First-principles data

A Zn atom (with a share of the trapped electrons; neighbours O at 1.97, 2.04 and 2.16 Å; nearest metal Ga at 2.49 Å; 1.88 Å from the defect) at an O vacancy (charge 0; the missing O was bonded to 1 In, 1 Ga and 2 Zn; nearest metals Ga at 1.6 Å, Zn at 1.9 Å, Zn at 2.5 Å, In at 2.5 Å and Ga at 3.5 Å) in InGaZnO₄ quenched into the amorphous state at 3 K ps⁻¹ was studied in DFT (r2SCAN) (remark: such values missed their lab check; a learned potential made the glass), where its quadrupole coupling C_Q of ⁶⁷Zn equals -14.9 MHz and its field-gradient asymmetry η equals 0.89.